HSEsol run on (010) orthorhombic Ru1 Ti3 surface (Immm), slab thickness = 13.3 Å (remark: doubtful: it includes the strain energy of another functional's geometry) finished: surface energy per unit area = 2.43 J/m²
PBEsol run on Y2NiZn (P4/mmm), (110) surface, 9.7 Å film finished: density of states within about 0.2 eV of the Fermi energy = 0.777 states/eV per atom
r2SCAN run on tetragonal Al1 Na1 Si1 (P4/nmm), neutral Si-on-Al antisite defect (SiAl), supercell of 24 atoms finished: density of states within about 0.4 eV of the Fermi energy = 0.117 states/eV per atom
PBEsol run on HgAl2S4 (I-4), Si substituting for Al (site 1 of 2), 1 in 10 finished: ΔE_sub = 2.23 eV
r2SCAN run on (100) tetragonal Br4 Cs2 I2 Sn1 surface (I4/mmm), slab thickness = 7.9 Å finished: CBM depth below vacuum = 4.99 eV
LDA run on (010) monoclinic S1 Se5 Sn6 surface (C2/m), slab thickness = 12.6 Å (remark: doubtful: it includes the strain energy of another functional's geometry) finished: surface energy per unit area = 0.49 J/m²
MS1 run on CaY2Se4 (Imma), (110) surface, 14.5 Å film finished: CBM depth below vacuum = 3.37 eV
MACE-MPA-0 (machine-learned potential) run on orthorhombic Au5 Pd3 Rh1 (Imm2) finished: K0 = 146 GPa
optB86b-vdW run on Ag2BiInS4 (Pmn21) finished: computed max. energy gap near EF = 1.136 eV, computed highest occupied to lowest unoccupied eigenvalue gap = 1.136 eV
r2SCAN run on Ga6P3As2Sb (Pmm2), neutral Ga vacancy (site 1 of 6), 24-atom cell finished: mean outward NN displacement Δr around the defect = -0.121 Å, max. displacement of host atoms = 0.132 Å
PBEsol run on Zr8PdPt7Sn2Ge2Si4 (Cm) finished: mh* (harmonic average over directions) = 0.475 m₀, ΔE_mix vs. Pm Zr₄Pt₄SnGeSi₂ and Pm Zr₄Pd₄SnGeSi₂ = 1.697 meV/atom
OFR2 run on (112̄0) rhombohedral Mg1 O3 Zr1 surface (R3̄), slab thickness = 10.7 Å finished: CBM depth below vacuum = 2.60 eV
r2SCAN run on (101̄0) hexagonal Ge1 Pt2 Sr1 surface (P6₃/mmc), slab thickness = 11.3 Å finished: electron work function = 3.86 eV
PBEsol run on HfW3N2 (P4mm), neutral W vacancy (site 2 of 3), 24-atom cell finished: density of states within about 0.4 eV of the Fermi energy = 0.449 states/eV per atom
r2SCAN run on (110) cubic Fe1 Mn1 Sn1 Ta1 surface (F4̄3m), slab thickness = 8.6 Å finished: net magnetization = 1.23 Bohr magnetons per atom
PBEsol run on Co1 La1 O1 P1, (100) thin film, with a thickness of about 10 Å finished: net magnetization = 0.00 Bohr magnetons per atom
r2SCAN+SOC run on tetragonal Ir1 Nb1 (P4/mmm), substitutional Lu impurity at the Nb site (LuNb), 1 of 16 replaced (remark: doubtful) finished: ΔE_sub = 0.12 eV
r2SCAN run on tetragonal Cl4 Fr2 Mn1 (I4/mmm), substitutional Te impurity at the Cl site (TeCl) (next to 1 Mn), 1 of 16 replaced finished: total spin magnetic moment of the cell = 1 Bohr magnetons, largest atomic spin magnetic moment = 4.528 Bohr magnetons
r2SCAN run on tetragonal Al1 Pd2 Sc1 Sr1 (I4̄m2) finished: a = 4.293 Å, lattice constant c = 11.80 Å
DSH run on triclinic Hf2 In4 O12 Sn1 (P1) finished: computed bandgap energy = 4.59 eV
sX-LDA run on Rb2PdBr4Cl2 (I4/mmm), (101) surface, 17.6 Å film finished: ionization potential (IP) = 6.94 eV
HSE06 run on (101) tetragonal Mg2 Nb1 Pd3 surface (P4/mmm), slab thickness = 11.3 Å finished: computed bandgap energy = 0.00 eV
PBEsol run on CaPb3Ge2O8 (C2) finished: mean high-frequency relative permittivity = 5.132, direction-averaged n(0) = 2.265
r2SCAN run on (112̄0) trigonal Ga1 In1 P1 Sb1 surface (P3m1), slab thickness = 8.4 Å finished: ionization potential (IP) = 5.04 eV